Simulation summary

RPBE predicts that the W monomer at an A step (square microfacet) on Hf(0001) (remark: the same calculation in r2SCAN+rVV10 missed its lab check on metal adatoms; the adatom is metastable, as it's lower once it enters or rearranges the surface; the slab's magnetism may be an artefact) has an atomic adsorption energy at the ascending step edge, relative to the free atom (negative if bound) of -6.238 eV. DFT (PBEsol) predicts that a single Bi adatom at a close-packed step on the V(110) surface (remark: the same calculation in r2SCAN+rVV10 missed its lab check on metal adatoms; the adatom is metastable, as it's lower once it enters or rearranges the surface) has an atomic adsorption energy at the ascending step edge, relative to the free atom (negative if bound) of -5.128 eV. r²SCAN+rVV10 gives a single Co adatom at an A step (with a square microfacet) of Ir(111) (remark: this method missed its lab check on metal adatoms) an atomic adsorption energy at the ascending step edge, relative to the free atom (negative if bound) of -5.321 eV. RPBE gives one Ag adatom at the triangular-microfaceted B step of the Ru(0001) surface (remark: the same calculation in r2SCAN+rVV10 missed its lab check on metal adatoms) an atomic adsorption energy at the ascending step edge, relative to the free atom (negative if bound) of -2.360 eV. DFT (PBEsol) gives the Cu monomer at an A step (square microfacet) on Re(0001) (remark: the same calculation in r2SCAN+rVV10 missed its lab check on metal adatoms) an atomic adsorption energy at the ascending step edge, relative to the free atom (negative if bound) of -4.464 eV. RPBE predicts that a single Ru adatom at a close-packed step on the Pd(100) surface (remark: the same calculation in r2SCAN+rVV10 missed its lab check on metal adatoms; the adatom is metastable, as it's lower once it enters or rearranges the surface; the slab's magnetism may be an artefact) has an atomic adsorption energy at the ascending step edge, relative to the free atom (negative if bound) of -4.440 eV. r²SCAN+rVV10 predicts that one Sb adatom at the triangular-microfaceted B step of the Al(111) surface (remark: not checked against measurements) has an atomic adsorption energy at the ascending step edge, relative to the free atom (negative if bound) of -3.554 eV. DFT (PBEsol) gives a single Ir adatom at a close-packed step of Pt(100) (remark: the same calculation in r2SCAN+rVV10 missed its lab check on metal adatoms; the adatom is metastable, as it's lower once it enters or rearranges the surface; functionals disagree on its spin) an atomic adsorption energy at the ascending step edge, relative to the free atom (negative if bound) of -6.992 eV. DFT (PBEsol) gives a single W adatom at a close-packed step of Nb(110) (remark: the same calculation in r2SCAN+rVV10 missed its lab check on metal adatoms; the adatom is metastable, as it's lower once it enters or rearranges the surface) an atomic adsorption energy at the ascending step edge, relative to the free atom (negative if bound) of -7.840 eV.